Q: What does DFT-PBEsol give for tetragonal Y2GeMoS8 (I-4m2, no. 119) (biaxial ε∥ = -2%, (001) plane)?
A: The a-axis lattice constant is 8.725 Å, the unit-cell parameter c is 7.429 Å, the density ρ is 3.540 g/cc, the avg. NN distance rNN is 2.283 Å, the min. Mo–1NN distance is 2.166 Å and the maximum first-shell Mo–neighbour separation r_max is 2.166 Å.

Task: estimate the DFT-PBE result for tetragonal Cs2GeSnCl6 (P4/mmm, no. 123).
Answer: orientationally averaged effective hole mass (harmonic average) 0.104 m_e